Simulation summary

Crystal & Space group & Case & Theory & Remark & E$_f$ [eV] \\
\hline
Ga$_2$AlAsSb$_2$ & Imm2 & neutral antisite As on the Sb sublattice (next to 4 Ga), 30-atom cell, μ$_i$ = μ$_i$(pure element) & DFT (PBEsol) & - & -0.34 \\
B2 TiRu & - & neutral Ru vacancy defect, 32-atom cell, Ti-rich growth conditions & DFT (PBE) & - & 1.23 \\
GaAl$_3$As$_4$ & Pm & neutral O in an interstitial position, 32-atom cell, μ$_i$ = μ$_i$(pure element) & SevenNet-0 (machine-learned potential) & - & -1.20 \\
Cu$_7$Ni & Fm$\bar{3}$m & neutral Ni vacancy defect, 32-atom cell, Ni-rich growth conditions & SCAN & doubtful: it includes the strain energy of another functional's geometry & 1.31 \\
Ge$_2$STe & Pm & neutral Te vacancy defect, 32-atom cell, μ$_i$ = μ$_i$(pure element) & DFT (PBEsol) & - & 1.50 \\
ScAl$_3$O$_6$ & R3 & neutral Al vacancy defect (site 1 of 3), 40-atom cell, μ$_i$ = μ$_i$(pure element) & DFT (PBEsol) & - & 12.22 \\
TiNb2MoN4 & P3m1 & neutral Nb-on-Mo antisite, 32-atom cell, from the pure elements & PET-OMat-S (machine-learned potential) & - & -1.43 \\
CuZnS2 & P-4m2 & neutral Zn vacancy, 32-atom cell, from the pure elements & DFT (PBEsol) & - & 3.25 \\
Sr$_2$Pb$_2$O$_3$S & Fmm2 & neutral S vacancy defect, 32-atom cell, μ$_i$ = μ$_i$(pure element) & SevenNet-0 (machine-learned potential) & doubtful: it includes the strain energy of another functional's geometry & 2.46 \\
ferroelectric orthorhombic HfO$_2$ & - & neutral O vacancy defect (3-fold site), 24-atom cell, O-rich growth conditions & DFT (PBEsol) & - & 6.46 \\
SnGeO4 & Cmmm & neutral Sn vacancy, 24-atom cell, from the pure elements & DFT (PBEsol) & doubtful & 11.04 \\
PbGe & F$\bar{4}$3m & neutral Pb vacancy defect, 32-atom cell, Pb-rich growth conditions & vdW-DF-cx & doubtful: it includes the strain energy of another functional's geometry & 1.47 \\
SnGe$_4$SeTe$_4$ & Cm & neutral Ge vacancy defect (site 4 of 4), 30-atom cell, μ$_i$ = μ$_i$(pure element) & DFT (r2SCAN) & doubtful: it includes the strain energy of another functional's geometry & 0.20 \\
ScGa$_3$O$_6$ & Cm & neutral O vacancy defect (next to 1 Ga and 2 Sc), 30-atom cell, μ$_i$ = μ$_i$(pure element) & MACE-MPA-0 (machine-learned potential) & - & 5.14 \\
Hf$_3$S$_5$Se & P3m1 & neutral Hf vacancy defect (site 2 of 3), 36-atom cell, μ$_i$ = μ$_i$(pure element) & DFT (r2SCAN) & doubtful: it includes the strain energy of another functional's geometry & 9.84 \\
InSb$_3$Te$_6$ & - & neutral Te vacancy defect (site 1 of 6) in a sheet, 20-atom cell, μ$_i$ = μ$_i$(pure element) & DFT (PBEsol) & - & 1.17 \\